formula & system & theory & remark & effective correlation energy U [eV] \\
\hline
low-density a-InGaZnO4 (4.75 g/cm³) with interstitial O & at a site where it rests at charge 0 as a peroxide ion, with O bonded to Ga at 1.91 Å, Zn at 2.03 Å, and O bonded to Ga at 1.89 Å, Zn at 2.20 Å & HISS & a learned potential made the glass; not checked against measurements, and a related check on crystals missed; a single hole may be bound too weakly; one site in one model; a lower form of another sort isn't counted & -1.24 \\